DFT results

When SnC7 (space group P-43m) is calculated with r²SCAN, the E_f is 1.35 eV per atom.